DFT results

Crystal	Symmetry	System	Functional	Remark	E_form [eV]
r-BN	R3m	neutral N vacancy, 50-atom cell, N-rich	MACE-MPA-0 (machine-learned potential)	doubtful: it includes the strain energy of another functional's geometry	6.39
Ca3 La1 Si8	P4̄m2	neutral Si vacancy defect (site 1 of 4), 24-atom cell, from the pure elements	PW91	doubtful: it includes the strain energy of another functional's geometry	0.55
MgZn2Te3	Imm2	neutral Mg vacancy, 30-atom cell, from the pure elements	PBE+D3(BJ)	doubtful: it includes the strain energy of another functional's geometry	3.24
Ga2AlP3	I-4m2	neutral O interstitial, 30-atom cell, from the pure elements	PBEsol	-	-1.94
F8 Mg1 Mn3	Immm	neutral F vacancy defect (site 3 of 3), 24-atom cell, from the pure elements	r2SCAN	doubtful: it includes the strain energy of another functional's geometry	6.43
Ag1 As1 Sr1	P6₃/mmc	neutral Ag vacancy defect, 24-atom cell, from the pure elements	LDA	-	0.48
Cs2 F6 Si1	Fm3̄m	neutral Cs vacancy defect, 36-atom cell, from the pure elements	r2SCAN+rVV10	-	8.14
ordered SnS₁.₅Te₀.₅	P3m1	neutral S vacancy defect (site 1 of 3), 24-atom cell, from the pure elements	PBE+D3	doubtful: it includes the strain energy of another functional's geometry	1.63
C1 Re2	P6₃/mmc	neutral C vacancy defect, 24-atom cell, C-rich	PET-OMAD-S (machine-learned potential)	-	1.66
Mo4 Sc1 Ta1	F4̄3m	neutral Mo-on-Ta antisite defect, 24-atom cell, from the pure elements	PBE	-	0.76
Ge1 Mo1 Si1	Pnma	neutral Ge-on-Mo antisite defect, 24-atom cell, from the pure elements	PBEsol	-	4.49
C1 N3 Zr4	Pm3̄m	neutral Zr vacancy defect (next to 2 C and 4 N), 32-atom cell, from the pure elements	PBEsol	-	5.14
PtPdGeSi	Pmc21	neutral Ge vacancy, 32-atom cell, from the pure elements	r2SCAN	-	0.66
Bi1 H6 In1	P4/mmm	neutral Bi vacancy defect, 32-atom cell, from the pure elements	SevenNet-0 (machine-learned potential)	-	-0.42
Cr1 S4 Ti1	Cmmm	neutral Ti vacancy defect, 24-atom cell, from the pure elements	PET-OMat-S (machine-learned potential)	-	6.10
ordered Ga₀.₇₅Al₀.₂₅P	Pmm2	neutral Al-on-P antisite defect (next to 4 Ga), 32-atom cell, from the pure elements	PBE	doubtful: it includes the strain energy of another functional's geometry	3.44
beta-Ga₂Se₃	-	neutral Se vacancy defect (site 3 of 3), 30-atom cell, Se-rich	PBEsol	-	2.58
spinel MgGa₂O₄	-	neutral H in an interstitial position, 28-atom cell, from the pure elements	PBEsol	doubtful: it includes the strain energy of another functional's geometry	2.89
Hf3S2Se3Te	P3m1	neutral Li interstitial, 36-atom cell, from the pure elements	rev-vdW-DF2	doubtful: it includes the strain energy of another functional's geometry	-1.35
Sn2GeSeTe2	P3m1	neutral Sn-on-Se antisite, 24-atom cell, from the pure elements	MACE-MPA-0 (machine-learned potential)	-	1.24
Li2AuGe	F-43m	neutral Li vacancy (next to 4 Au and 4 Li), 32-atom cell, from the pure elements	r2SCAN	-	1.26
rock-salt TaC	Fm3̄m	neutral Ta vacancy defect, 32-atom cell, Ta-rich	PBE	-	4.03
Cu3 Pd1	P4/mmm	neutral Pd-on-Cu antisite defect (site 2 of 2), under -2% of biaxial strain in the (001) plane, 32-atom cell, Pd-rich	PBEsol	-	0.17
Ru	Fm3̄m	neutral vacancy, 27-atom cell, from the pure elements	SevenNet-l3i5 (machine-learned potential)	-	1.70